Simulation summary

HSE06-D3(BJ) on r²SCAN+rVV10 geometries run on vertically stacked bilayer of ZrSSe over GaSe (ZrSSe ordered Se-Zr-S from below) in AbbA AcB stacking, stacking order: bottom → top, anions: uppercase, in-plane lattices: strained to match (remark: not checked against measurements) finished: Δφ (electrostatic potential in vacuum, above minus below) = -26.9 mV
CCSD(T)//ωB97X-D3(BJ) run on gas-phase dissociation MgPhCl → MgPh + Cl (remark: not checked against measurements) finished: bond cleavage energy at 0 K = 4.87 eV
RPBE on r²SCAN geometries run on ScAl (Pm-3m), Mo substituting for Sc finished: atomic magnetic moment of molybdenum = 0 μ_B
r²SCAN+rVV10 run on amorphous HfO2 with a surface fluorine density of 6.7 nm⁻², surface Hf atom (bonded to 6 O, and to O of the adsorbate; 3.9 Å below the adsorbate-free surface's top heavy atom) beside intact adsorbed HCOOH, 0.84 nm⁻² coverage (remark: one small patch, and a learned potential made the glass; the surface is metastable, as it has a lower form; at best metastable, as a reacted form is lower; a bond of the surface opens) finished: shortest Hf–O bond length = 2.06 Å, max. Hf-O bond distance = 2.27 Å, surface–adsorbate Hf–O bond length = 2.23 Å
binary-encounter-Bethe (BEB) theory on G0W0 levels//ωB97X-D3(BJ) run on gaseous W(CO)5(SMe2), name: pentacarbonyl(dimethyl sulfide)tungsten (remark: not checked against measurements) finished: ionization rate constant Kiz for Maxwellian electrons at Te = 2 eV = 1.7e-15 m³/s, ionization rate constant Kiz for Maxwellian electrons at Te = 3 eV = 9.4e-15 m³/s, ionization rate constant Kiz for Maxwellian electrons at Te = 5 eV = 4.8e-14 m³/s, ionization rate constant Kiz for Maxwellian electrons at Te = 10 eV = 2.2e-13 m³/s
r²SCAN molecular dynamics run on GaP (F-43m), P knock-on, 144-atom simulation box at 0 K, individual trajectory at recoil energy 14.3 eV, 4 bonded Ga neighbours, impulse along [0.75 0.4 1] at 54° to the direction towards one of them, P atom 3.6 Å forward along the recoil axis and 1.3 Å off it finished: primary knock-on atom (PKA) kinetic energy Ek at a simulation time of 434.44 fs = 0.23 eV, primary knock-on atom (PKA) kinetic energy Ek at a simulation time of 653.79 fs = 0.38 eV
PBEsol on HSE06 geometries run on 4H-SiC (P6_3mc), F at an interstitial site paired with vanadium substituting for Si, 4H polytype, charge -1, spin 1/2, on the hexagonal site of Si, about Cs symmetry, nucleus: V with 1 F at 1.89 Å and 4 C at 1.99 to 2.03 Å, part of the defect and with the most spin (remark: a mean over unlike nuclei or directions) finished: Voronoi spin population of the atom = 0.898 electrons
B3LYP-D4/C-PCM run on third intermediate in the aqueous cleavage of the Si-O bond of Si(NH2)(OH)2-OSiH3 (a cluster model of silicon oxynitride) by H2F3⁻, 3 further explicit waters, etchant at 1 mol/L, associative path; at this point: adduct finished: r(Si–O_leaving) = 1.896 Å
r2SCAN run on NbAs (I4_1md), freestanding (112) thin film (t = 0.68 nm), 6 atomic layers thick, different top and bottom surfaces, ordered adsorption of Cl (3.2 atoms/nm²) on the Nb-terminated top only, conduction along [1-10] at 300 K, resolved by projecting onto atom-centered spheres (remark: magnetic here, unlike the bulk, perhaps spuriously; functionals differ widely on its moments; very sensitive to the Fermi level) finished: ballistic conductance projected onto the Cl adsorbate, normalized to the total = 1.3 %, fraction of the ballistic conductance carried by layer 1 from the top (Nb) = 43.8 %, fraction of the ballistic conductance carried by layer 2 from the top (As) = 5.4 %, fraction of the ballistic conductance carried by layer 3 from the top (Nb) = 22.4 %, fraction of the ballistic conductance carried by layer 4 from the top (As) = 2.0 %, fraction of the ballistic conductance carried by layer 5 from the top (Nb) = 23.5 %
r2SCAN run on RuTi (Pm-3m), bound C–vacancy pair, with the vacancy on the Ru site, (remark: not checked against measurements) finished: log₁₀ cv for 50% C trapping at 100 °C (cv in vacancies per host atom) = -14.1, log₁₀ cv for 50% C trapping at 400 °C (cv in vacancies per host atom) = -8.1, log₁₀ cv for 50% C trapping at 800 °C (cv in vacancies per host atom) = -5.3
DD-r²SCAN run on cassiterite (SnO2), Mo substituting for Sn, lowest formation energy configuration for each q (remark: not checked against measurements) finished: ε(+/0) − Ev = 3.10 eV, pressure coefficient of ε(+1/0) − EV = 17 meV/GPa, pressure coefficient of the depth of the (+1/0) charge transition level below the conduction band edge = 37 meV/GPa
PBEsol run on OH-terminated α-cristobalite SiO2(101) with 4.9 single Si-OH groups per nm², band of the O-H stretch of weakly hydrogen-bonded OH bonded to Si (the higher in wavenumber of 2 such; one mode per cell) at the reacting site before the step O-Hf(C5H5)2Cl* + H2O → O-Hf(C5H5)2(OH)* + HCl (earlier: HfCp2Cl2 binds at O-H and loses Cl as HCl), 1.6 nm² per periodic cell finished: mean bond length ⟨r⟩ of the stretching bonds = 0.978 Å
RPBE on r²SCAN geometries run on TiC (Fm-3m), Sb migration by the interstitial mechanism (remark: not checked against measurements) finished: barrier to long-range 3D migration = 4.84 eV, highest saddle-point energy along the Sb diffusion path relative to bulk Sb = 13.86 eV, E_int − E_min, with E_int for the true interstitial and E_min for the lowest-energy form, on a host site = 3.73 eV, migration barrier for purely interstitial diffusion, without occupying a host lattice site = 1.12 eV
r²SCAN+rVV10 run on free-standing (-111) slab of monoclinic (P21/c) Hf0.5Zr0.5O2 with 8 cation layers, layer-by-layer Hf/Zr alternation, 4 O per surface exchanged for F (2 F per O) in a 44 Å² cell (remark: not checked against measurements) finished: mean cation Bader charge QB in cation layer 1 from the surface, averaged over the upper and lower faces = 2.73 e, mean cation Bader charge QB in cation layer 2 from the surface, averaged over the upper and lower faces = 2.68 e, mean cation Bader charge QB in cation layer 3 from the surface, averaged over the upper and lower faces = 2.66 e, mean cation Bader charge QB in cation layer 4 from the surface, averaged over the upper and lower faces = 2.67 e
ωB97M-V/SMD//B3LYP-D4 run on formation of HCl and GeH2(OH)(GeH3) from HOCl and GeH3(GeH3) in aqueous solution, undissociated solutes at 1 mol L⁻¹ in pure water, no explicit solvent molecules (remark: checked against only a few measurements) finished: change in Gibbs energy on reaction at 25 °C = -268.6 kJ mol⁻¹, electronic energy change of the reaction = -275.1 kJ mol⁻¹
binary-encounter-Bethe (BEB) theory on G0W0 levels//ωB97X-D3(BJ) run on gaseous TaF5, name: tantalum pentafluoride (remark: not checked against measurements) finished: ionization rate constant Kiz for Maxwellian electrons at Te = 2 eV = 1.7e-17 m³/s, ionization rate constant Kiz for Maxwellian electrons at Te = 3 eV = 3.4e-16 m³/s, ionization rate constant Kiz for Maxwellian electrons at Te = 5 eV = 4.4e-15 m³/s, ionization rate constant Kiz for Maxwellian electrons at Te = 10 eV = 3.7e-14 m³/s
r²SCAN+rVV10 run on SF6/h-BN (freestanding monolayer), non-dissociative adsorption, θ = 0.74 nm⁻² (remark: not checked against measurements) finished: adsorption energy E_ads (negative = exothermic) = -0.24 eV
PBEsol on HSE06 geometries run on GaN, Zn–Fe complex (Zn_Ga–Fe_Ga), charge -1, spin 5/2, about Cs symmetry, nucleus: Zn with 4 N at 2.02 to 2.03 Å, part of the defect, 3.17 Å from the atom with the most spin finished: CQ(⁶⁷Zn) = 4.49 MHz, Voronoi spin population of the atom = 0.021 electrons
DD-RSH-CAM run on Si2CN4 (Aea2), Cd substituting for C finished: ε(3+/2+) − Ev = 1.92 eV, Ec − ε(3+/2+) = 5.54 eV, ε(2+/+) − Ev = 2.18 eV, Ec − ε(2+/+) = 5.28 eV, ε(+/0) − Ev = 2.76 eV, donor ionization energy (+/0) = 4.70 eV
rev-vdW-DF2 run on Ni(cyclo[CCHCHCHCH])(NO) adsorbed on Ni-terminated δ-Ni2Si(100) (axes b < a < c) precovered with 15.3 Si per nm², slab cell with a surface area of 1.05 nm² (remark: the surface itself rearranges; an adsorbed state may be short-lived) finished: Bader net charge Q_ads = -2.80 e, work function change upon adsorption, ΔΦ = -0.43 eV, highest harmonic wavenumber of the adsorbate = 3151 1/cm
ωB97M-V//r²SCAN+rVV10 run on NiF2 (110) surface, reaction Ni* + 2 F* + C2H6(g) → Ni vacancy + NiF(C2H5)(g) + HF(g) at a top Ni atom (originally bonded to 5 F), 1.20 nm² slab cell (remark: r2SCAN+rVV10 missed its lab check on which materials etch; another spin state is close in energy) finished: ΔE_rxn per atom removed (overall reaction) = 7.11 eV
HSE06 run on As vacancy with added Cl near the interface of Al2O3 on cation-terminated In0.5Ga0.5As(001), 2.0 Å from interface 1 into the In0.5Ga0.5As, whose upper (001) face is cation-terminated and abuts Al2O3 (remark: one site in one model; not checked against measurements) finished: binding energy of Cl relative to a free Cl atom (positive if bound), charge state +2 before and after binding = 4.65 eV
rev-vdW-DF2 run on the reaction Al(CH3)3* → Al(CH3)2* + CH3* on Al/Rh-terminated RhAl(110) precovered with 5.9 Cl per nm², 1.01 nm² cell (remark: this method missed its lab check on clean surfaces' barriers; the layer rearranges into a higher form than its reference, and a lower one may exist; the clean surface's value is doubtful) finished: transition-state energy relative to that on the clean surface, both referenced to the gas phase = 0.78 eV
r2SCAN run on Os (P6_3/mmc), Ni diffusion via vacancies, substitutional on the Os site, paired with V_Os (remark: this method missed its lab check on differences between solutes) finished: intrinsic diffusion activation energy (equilibrium vacancies) = 5.87 eV, extrinsic diffusion activation energy (fixed vacancy concentration) = 2.60 eV
RPBE//rev-vdW-DF2 run on reaction Ir(CH2CHCHCH2)(Cp)* + O* → Ir(CH2CHCCH2)(Cp)* + OH* on Ir(211) precovered with 7.7 O per nm², slab cell with a surface area of 1.82 nm² finished: activation barrier with respect to the separately adsorbed reactants = 1.39 eV
rev-vdW-DF2 run on elementary step AlCl3* → AlCl2* + Cl* on the Al/Sc-terminated Al3Sc(111) surface precovered by 2.5 acac nm⁻², 2.03 nm² cell, acac: acetylacetonate (remark: this method missed its lab check on clean surfaces' barriers; the layer rearranges into a higher form than its reference, and a lower one may exist; the barrier may be too high, as the path starts above the reactants' lowest state) finished: ETS − EIS, with the adsorbed reactant as initial state = 0.59 eV
PBEsol on HSE06 geometries run on cubic In2O3, F–Mo complex (F_i–Mo_In), charge 0, spin 1, on the In site with 6 O at a mean 2.19 Å, about C1 symmetry, nucleus: In with 6 O at 2.17 to 2.22 Å, 3.39 Å from the atom with the most spin (remark: the isotropic part lacks core polarization) finished: A_iso(¹¹⁵In) = 172 MHz, anisotropic ¹¹⁵In hyperfine interaction constant b (A∥ = a + 2b) = 1.75 MHz
rev-vdW-DF2 run on pristine (101) face of TiO2 in the anatase structure, ordered monolayer of the phosphonic acid C12H24F3O3P (R-PO(OH)2 → RPO3H* + H*, R = 12,12,12-trifluorododecyl, H* on a surface anion), grafting density 2.58 molecules/nm², 1 per simulation cell (remark: this kind of calculation missed its lab check; such changes were mostly too negative) finished: ΔWF upon coating (vacuum-level offset, band bending not included) = -1.13 eV
harmonic transition-state theory on RPBE//rev-vdW-DF2 run on reaction Hf(CH3NCH2)(N(CH3)2)3* → Hf(N(CH3)2)3* + CH3NCH2* on Si-terminated HfSi(210) (axes b < c < a) finished: log10(kf/s⁻¹) at 200 °C = 7.1, log10(kf/s⁻¹) at 300 °C = 8.2, log10(kf/s⁻¹) at 400 °C = 9.0, log10 of the site-normalized backward rate constant in s⁻¹ at unit coverages, 300 °C = 3.8
HSE06 run on oxygen vacancy near the a-ZrO2/a-Al2O3 interface, within a-Al2O3, 1.9 Å beyond interface 1, first shell of 3 Al (remark: one site in one model) finished: M_tot (spin) for charge state +1 = 1 μ_B, shortest distance between Al atoms on opposite sides of the vacancy, charge state +1 = 2.84 Å, largest atomic Hirshfeld spin population, on Al, charge state +1 = 0.30 μ_B
HSE06 run on Dy2O3 (Ia-3), interstitial Cl (remark: a lower state may be missing; the carriers may be the host's own; a charge may not be stable; the host's gap may be too narrow; this method missed its lab check; 4f levels left out) finished: ε(2+/+) − Ev = 0.37 eV, Ec − ε(2+/+) = 5.09 eV
RPBE on rescaled r²SCAN geometries run on WC (P-6m2), bound Cl–vacancy pair, with the vacancy on the C site,, Cl with 6 W and 8 C neighbors, including C vacancy formation, chemical potentials from gaseous Cl2 for Cl and the pure element for C (remark: not checked against measurements) finished: energy of solution ΔE_sol (ZPE not included) = 3.81 eV, solution energy with zero-point vibrational energy (ZPVE) evaluated at the r2SCAN level = 3.87 eV